Task: estimate the r²SCAN result for IrPt4Ni5 [P4/mmm].
Answer: magnetic moment 0.65 μB/atom

Q: What does vdW-DF-cx give for a neutral missing zinc atom (v_Zn) (site 1 of 3) in ordered Mg0.5Zn0.5O [Pmm2] (relative to the pure elements, supercell of 32 atoms) (remark: doubtful: it includes the strain energy of another functional's geometry)?
A: The formation energy is 6.34 eV.

Q: What does HSE give for Sc2AuGa3(11-20) [P3m1] (d_slab = 10.8 Å)?
A: The work function is 4.29 eV.

Q: What does vdW-DF-cx give for the (001) surface of Sc2As [P4/nmm] (22.3 Å film) (remark: doubtful: it includes the strain energy of another functional's geometry)?
A: The surface energy is 1.27 J/m2.

Q: What does GGA-PBEsol give for CoPt3Ni2(100) [C2/m] (d_slab = 12.9 Å)?
A: The surface energy is 1.93 J/m2.

Task: estimate the GGA-PBEsol result for a neutral niobium antisite on the aluminum site (Nb_Al) (next to 4 Al, 2 Nb and 6 Ti) in Ti2NbCo2Al3 [Pmm2] (simulation box of 32 atoms).
Answer: density of states within about 0.4 eV of the Fermi level 0.935 states/eV per atom, spin polarisation near the Fermi level 3.64 %, net spin moment of the cell 3 μB and largest spin moment on one atom 0.436 μB

Task: estimate the PBEsol+DMFT result for Mg3Y3RhAgZn [P-6].
Answer: calculated band gap 0.00 eV

Task: estimate the SG4 result for a neutral missing carbon atom (v_C) (site 3 of 3) in Ta2NbC3 [P-3m1] (simulation box of 48 atoms).
Answer: density of states within about 0.4 eV of the Fermi level 0.339 states/eV per atom

Q: What does BEEF-vdW give for BaIr2PdGa4 [R-3m] (remark: doubtful: it includes the strain energy of another functional's geometry)?
A: The formation energy is -0.48 eV/atom.

Task: estimate the r²SCAN result for a neutral missing calcium atom (v_Ca) (site 2 of 2) in Ca3InN3 [Cmcm] (simulation box of 28 atoms).
Answer: mean outward shift of the defect site's first shell of neighbours 0.169 Å and largest shift of a host atom 0.217 Å

Q: What does SG4 give for MgSnZn2O4(010) [Cm] (d_slab = 8.4 Å) (remark: doubtful: the cells may differ in a second way, such as a distortion that only some of them made, so their differences needn't come from the stated change)?
A: The calculated band gap is 1.14 eV.

Task: estimate the GGA-PBEsol result for iron incorporated on the cobalt sublattice (Fe_Co) (next to 4 Co and 8 Pt) in Co5Pt3Pd2 [P4/mmm] (4% Fe doping).
Answer: density of states within about 0.4 eV of the Fermi level 1.191 states/eV per atom, spin polarisation near the Fermi level -60.58 %, net spin moment of the cell 56.69 μB and largest spin moment on one atom 2.952 μB

Task: estimate the r²SCAN result for Co3CuAl4(110) [P4/mmm] (d_slab = 6.0 Å).
Answer: density of states within about 0.2 eV of the Fermi level 0.691 states/eV per atom

Q: What does r²SCAN give for Ti4CrGe3 [I4/mcm]?
A: The calculated band gap is 0.00 eV.

Q: What does PET-MAD-S 1.6 (machine-learned potential) give for AgAu3Hg4SeS3 [P1]?
A: The formation energy is -0.18 eV/atom.

Task: estimate the GGA-PBEsol result for SnSTe [I41md] (remark: doubtful: this method may have relaxed the cell to another structure than the given one).
Answer: density of states within about 0.4 eV of the Fermi level 0.371 states/eV per atom

Task: estimate the EV93 result for Co3Si(100) [I4/mmm] (d_slab = 3.5 Å).
Answer: work function 4.01 eV

Task: estimate the optB86b-vdW result for iridium incorporated on the tungsten sublattice (Ir_W) in WRh3 [P63/mmc] (1-in-6 replacement).
Answer: density of states within about 0.4 eV of the Fermi level 0.919 states/eV per atom

Task: estimate the PET-OMat-S (machine-learned potential) result for zinc incorporated on the gold sublattice (Zn_Au) (next to 5 Au and 6 Cu) in Au6Cu5 [Immm] (1-in-18 replacement).
Answer: substitution energy -0.18 eV

Q: What does HISS give for the (110) surface of Ta3Nb4Rh [P4/mmm] (9.2 Å film)?
A: The density of states within about 0.2 eV of the Fermi level is 0.834 states/eV per atom.

Q: What does r²SCAN give for TaCrAlC(11-20) [P-6m2] (d_slab = 7.4 Å)?
A: The calculated band gap is 0.00 eV.

Task: estimate the DFT-LDA result for Zn substituting for Cu (site 2 of 2) in BaSrCu [P1] (1 in 12).
Answer: calculated gap between filled and empty levels 0.000 eV

Q: What does SevenNet-0 (machine-learned potential) give for Hf3Co2Si2Ge [Cmc21]?
A: The volume is 15.5 Å³/atom.

Task: estimate the r2SCAN+D3(BJ) result for ordered In0.5Ga0.5Se0.5Te0.5 [P3m1].
Answer: calculated widest gap near the Fermi level 0.309 eV and calculated gap between filled and empty levels 0.309 eV